First-principles data

PBEsol on HSE06 geometries predicts that a complex of a C dopant on an O site and a Sc dopant on a Hf site in m-HfO2 (charge 0, spin 1/2, on the O site with 3 Hf at a mean 2.08 Å, about C1 symmetry, nucleus: O with 4 Hf at 2.11 to 2.27 Å, 2.55 Å from the atom with the most spin) (remark: the sign means little, as η is near 1) has a ¹⁷O quadrupolar coupling constant CQ of -1.00 MHz.
HSE06 gives a complex of a Cl dopant on an O site and a Ge dopant on an Al site in sapphire (Al2O3) (charge +1, spin 1/2, about C1 symmetry, nucleus: O with 3 Al at 1.86 to 1.97 Å and 1 Ge at 2.21 Å, 2.21 Å from the atom with the most spin) (remark: this charge is never the stable one; the sign means little, as η is near 1) a ¹⁷O quadrupolar coupling constant CQ of -2.05 MHz and an electric field gradient asymmetry parameter of 0.97.
r²SCAN on HSE06 geometries gives an Ir dopant on a Zr site in monoclinic ZrO2 (charge +2, spin 3/2, about C1 symmetry, nucleus: O with 1 Ir at 1.98 Å and 3 Zr at 2.23 to 2.42 Å, 1.98 Å from the atom with the most spin) a ¹⁷O quadrupolar coupling constant CQ of -4.63 MHz and a net unpaired spin inside the atomic Voronoi polyhedron of 0.146 electrons.
r²SCAN on HSE06 geometries gives an Os dopant on a Ga site in β-Ga2O3 (charge +1, spin 1, on the Ga site with 6 O at a mean 2.00 Å, about Cs symmetry, nucleus: O with 3 Ga at 1.90 to 2.17 Å and 1 Os at 1.98 Å, 1.98 Å from the atom with the most spin) a ¹⁷O quadrupolar coupling constant CQ of -2.43 MHz and a net unpaired spin inside the atomic Voronoi polyhedron of 0.088 electrons.
PBEsol on HSE06 geometries predicts that a vanadium dopant on a Hf site in hafnon (HfSiO4) (charge -1, spin 1, about Cs symmetry, nucleus: O with 1 Si at 1.62 Å, 1 V at 2.10 Å and 1 Hf at 2.22 Å, 2.1 Å from the atom with the most spin, mean of 2 alike) (remark: the sign means little, as η is near 1) has a ¹⁷O quadrupolar coupling constant CQ of 3.26 MHz.
DD-PBE0 on HSE06 geometries gives a complex of a N dopant on an O site and a N dopant on an O site in ordered Hf0.5Zr0.5O2 in Pc (polar orthorhombic phase, Hf and Zr in alternate (001) planes, charge +3, spin 1/2, on the O site with 2 Hf and 1 Zr at a mean 2.11 Å and the O site with 2 Hf and 2 Zr at a mean 2.19 Å, about C1 symmetry, nucleus: O with 2 Zr at 1.97 to 2.15 Å and 1 Hf at 2.09 Å, 3.07 Å from the atom with the most spin) (remark: the sign means little, as η is near 1) a ¹⁷O quadrupolar coupling constant CQ of 1.05 MHz.
r²SCAN on HSE06 geometries predicts that a complex of an Al dopant on a Si site and Li at an interstitial site in alpha-quartz SiO2 (charge +1, spin 1/2, about C1 symmetry, nucleus: O with 2 Si at 1.59 to 1.64 Å, 2.58 Å from the atom with the most spin) (remark: HSE06, which gave the structure, may spread the hole too far) has a ¹⁷O quadrupolar coupling constant CQ of -4.85 MHz and a net unpaired spin inside the atomic Voronoi polyhedron of 0.054 electrons.